DFT results

Compound  Symmetry  Case  Theory  Result
Ni2PdSn4  C2/m  -  HISS  volume per atom 18.7 Å^3/atom
RuRh3  P63/mmc  (0001) surface, 8.6 Å film  SG4  N(E) within ~0.2 eV of E_F 1.481 states/eV per atom
InPd3  Pm-3m  -  PET-OMAD-S (machine-learned potential)  shear modulus (VRH average) 42.73 GPa; aggregate Young's modulus Y (VRH) 117.5 GPa; stiffness matrix element C11 183.4 GPa; stiffness matrix element C12 143.3 GPa; stiffness matrix element C44 70.48 GPa; polycrystalline Poisson's ratio ν (Hill average) 0.375
RhHfSi(0 0 1) surface  Pnma  film 11.1 angstroms in thickness  r²SCAN+SOC  N(E) within ~0.2 eV of E_F 0.738 states/eV per atom